Formula & System & Method & Remark & Energy required for removal at the least strongly held site found, any ligands being taken from the surface [eV] \\
\hline
I-exchanged Si(100)-(2×1):H (one H per dimer atom) with 1.7 H per nm² converted to I & removal of one surface atom as SiI2(g), 1.18 nm² cell & HSE06//r²SCAN+rVV10 & not checked against measurements; an upper bound & 5.90 \\